Computed values

amorphous InGaZnO4, O atom (bonded to 3 In and 1 Ga; 2.55 Å from the defect) at interstitial H (charge -1; as H on metal; nearest metals In at 1.9 Å, Zn at 2.1 Å, Ga at 2.1 Å, Zn at 2.3 Å and In at 3.1 Å)
functional: r2SCAN
remark: such values missed their lab check; a learned potential made the glass; usually not the lowest form at this charge
NQCC C_Q for ¹⁷O: 1.66 MHz
asymmetry parameter of the nuclear quadrupole interaction: 0.84